Computed values

In the lab, CdTeO3 (amorphous) shows a formation enthalpy of -618 kJ/mol, or -1.28 eV/atom.
Task: estimate the revPBE+D3 result for beta-cadmium tellurite.
Answer: formation energy -1.06 eV/atom